First-principles data

When SrPtCu2 [Pmmn] is calculated with r2SCAN, the abs. cross section per particle volume (small sphere in water, 400–700 nm) is 21 μm²/μm³ and the abs. cross section per particle volume (small sphere in water, 700–1350 nm) is 5.9 μm²/μm³.
We ran r2SCAN on V2Mo3Cr [Cmmm] and found that its abs. cross section per particle volume (small sphere in water, 400–700 nm) is 9.3 μm²/μm³ and its abs. cross section per particle volume (small sphere in water, 700–1350 nm) is 3.8 μm²/μm³.
When Hf2Sb [I4/mmm] is calculated with r2SCAN, the abs. cross section per particle volume (small sphere in water, 400–700 nm) is 8.9 μm²/μm³ and the abs. cross section per particle volume (small sphere in water, 700–1350 nm) is 4.2 μm²/μm³.
When La2MgAg [P4/mmm] is calculated with r2SCAN, the abs. cross section per particle volume (small sphere in water, 400–700 nm) is 24 μm²/μm³ and the abs. cross section per particle volume (small sphere in water, 700–1350 nm) is 6.2 μm²/μm³.
When U2N2Se [P-3m1] is calculated with r2SCAN, the abs. cross section per particle volume (small sphere in water, 400–700 nm) is 9.4 μm²/μm³ and the abs. cross section per particle volume (small sphere in water, 700–1350 nm) is 7.1 μm²/μm³.
We ran r2SCAN on Ca2Zn4GaGe3 [P-4m2] and found that its abs. cross section per particle volume (small sphere in water, 400–700 nm) is 10 μm²/μm³ and its abs. cross section per particle volume (small sphere in water, 700–1350 nm) is 6.9 μm²/μm³.
When Sr2Pd4In3Sb [P-4m2] is calculated with r2SCAN, the abs. cross section per particle volume (small sphere in water, 400–700 nm) is 35 μm²/μm³ and the abs. cross section per particle volume (small sphere in water, 700–1350 nm) is 3.9 μm²/μm³.
When Y2Ni3AuSn4 [P-4m2] is calculated with r2SCAN, the abs. cross section per particle volume (small sphere in water, 400–700 nm) is 17 μm²/μm³ and the abs. cross section per particle volume (small sphere in water, 700–1350 nm) is 7.4 μm²/μm³.
We ran r2SCAN on HfNbSn [P4/nmm] and found that its abs. cross section per particle volume (small sphere in water, 400–700 nm) is 13 μm²/μm³ and its abs. cross section per particle volume (small sphere in water, 700–1350 nm) is 5.3 μm²/μm³.
We ran r2SCAN on Ru2Rh [C2/m] and found that its abs. cross section per particle volume (small sphere in water, 400–700 nm) is 5.6 μm²/μm³ and its abs. cross section per particle volume (small sphere in water, 700–1350 nm) is 2.3 μm²/μm³.
We ran r2SCAN on Mg4Pt2Zn [R-3m] and found that its abs. cross section per particle volume (small sphere in water, 400–700 nm) is 19 μm²/μm³ and its abs. cross section per particle volume (small sphere in water, 700–1350 nm) is 2.9 μm²/μm³.
We ran r2SCAN on CaPt6Ga4 [P-6m2] and found that its abs. cross section per particle volume (small sphere in water, 400–700 nm) is 16 μm²/μm³ and its abs. cross section per particle volume (small sphere in water, 700–1350 nm) is 5.4 μm²/μm³.